Computed values

HfN (Fm3̄m), freestanding 0.39 nm (111) film, 3 atomic layers, both faces Hf-terminated, 300 K, current along [1-21]; RPBE on rescaled r2SCAN geometries (remark: not checked against measurements); ballistic conductance per unit width: 5.47 G₀/nm; area-specific ballistic conductance G_bal/A: 1.07 ×10¹⁵ S/m²; area-normalized ballistic conductance relative to bulk: 0.948; bulk-normalized conductivity (CRTA, same τ as bulk): 0.475; ratio of majority-spin to total ballistic conductance: 25 %
bare monoclinic HfO2(001), Ga atom (bonded to 3 C, and to O of the surface) of intact adsorbed GaEt3, coverage 0.95 per nm²; HSE06 ΔSCF on r2SCAN+rVV10 geometries (remark: not checked against measurements; the surface is metastable, as it has a lower form); ΔEB(Ga 2p3/2) referenced to Ga bonded to 3 C in gas-phase Ga(C2H5)3: -0.87 eV
zinc-blende AlAs (F4̄3m), V_Al, net spin 1 μB at charge -2 and 0 μB at charge -3; HISS (remark: such values missed their lab check); vertical emission energy for radiative capture of an electron by the defect in charge state -2: 0.35 eV; vertical excitation energy from the defect level to the CBM, initial charge state -3: 1.09 eV; vertical transition energy for radiative hole capture, initial charge state -3: 1.28 eV; vertical optical ionization energy, hole to the valence band, initial charge state -2: 2.03 eV
amorphous In-Ga-Zn oxide (In:Ga:Zn = 10:1:1), In atom (bonded to 5 O; 3.83 Å from the defect) at an O vacancy with one H 2.5 Å away (charge -1; as H on metal; the missing O was bonded to 2 In and 1 Ga; the metals nearest to the vacant site are In at 1.4 Å, Ga at 1.6 Å, In at 2.2 Å, In at 3.2 Å and In at 3.5 Å); LAK on r2SCAN geometries (remark: such values missed their lab check, which had only other elements; a learned potential made the glass; metals trap two of the electrons, and in HSE06 such forms are almost never as stable as charge +1); quadrupole coupling constant C_Q of ¹¹⁵In: 183 MHz